Calculations on a neutral Si antisite on the Sn site in monoclinic GeSi3C3Sn (space group C2) (32-atom supercell, referenced to the pure elements) with mBEEF (remark: doubtful: it includes the strain energy of another functional's geometry) yield a formation energy of -1.11 eV.
Calculations on Ta at the Mo position in Mo2GaC MAX phase (1 of 16 replaced) with r2SCAN+rVV10 yield a density of states within about 0.4 eV of the Fermi level of 0.548 states/eV per atom.
With PET-OMat-S (machine-learned potential), we obtain for Y at the Sr position in tetragonal SrTiO3 (space group I4/mcm) (1 of 8 replaced) a substitution energy of -0.74 eV.
Calculations on the (1 1 0) facet of tetragonal ScZrZn2 (space group P4/mmm) (t_film = 9.2 Å) with PBEsol yield a surface energy of 1.58 J/m².
With PBEsol, we obtain for a neutral Ga antisite on the Ag site in tetragonal AgGa6Sn (space group P4/mmm) (32-atom supercell, referenced to the pure elements) (remark: doubtful) a formation energy of -0.21 eV.
With PBEsol, we obtain for the (010) surface of Ge3Si (space group Pmc21) (13.7 Å film, hydrogen-capped) a calculated smallest direct gap of 0.582 eV.
With r²SCAN, we obtain for orthorhombic TaWMo2Ge4Si4 (space group Imm2) a density of 9.173 g/cm³, a mean distance to the nearest neighbour of 2.647 Å, a lattice constant a of 4.639 Å, a lattice constant b of 9.274 Å, a lattice constant c of 8.075 Å and a mean distance from W to its 10 nearest neighbours of 2.672 Å.
With HSE06+D3, we obtain for a two-dimensional crystal of trigonal ordered In0.5Ga0.5Te (space group P-3m1) (number of layers: 1) a mean distance to the nearest neighbour of 2.690 Å, a height between the outermost atoms of 5.270 Å and a lattice constant a of 4.189 Å.
With r2SCAN+SOC, we obtain for the (1 0 0) facet of orthorhombic AuCu5 (space group Cmmm) (t_film = 9.2 Å) (remark: doubtful: the k-mesh, or the interpolation on it, may be too coarse) a work function of 4.59 eV.
Calculations on monoclinic ordered YSc2Al1.5In0.5N5 (space group C2/m) with r²SCAN yield a hole mass (harmonic mean over directions) of 0.565 m_e and an energy of mixing from YSc2In2N5 and YSc2Al2N5 in the C2/m structure of 9.245 meV/atom.
With HSEsol, we obtain for the (10-10) facet of trigonal MgYAl4 (space group P-3m1) (t_film = 9.5 Å) a density of states within about 0.2 eV of the Fermi level of 0.445 states/eV per atom.
With rVV10, we obtain for monoclinic Mo2ReSSe5 (space group Cm) a density of states within about 0.2 eV of the Fermi level of 0.536 states/eV per atom.